Within LAK on r2SCAN geometries, an O atom (bonded to 3 Ga; 2.98 Å from the defect) at interstitial H (charge -1; as H on metal; nearest metals Ga at 1.6 Å, Zn at 2.0 Å, Zn at 2.4 Å, Ga at 3.1 Å and Zn at 3.1 Å) in amorphous InGaZnO4 generated with a cooling rate of 3 K/ps (remark: such values missed their lab check; a learned potential made the glass; usually not the lowest form at this charge) is found to have a ¹⁷O NMR quadrupolar coupling parameter C_Q of 5.12 MHz.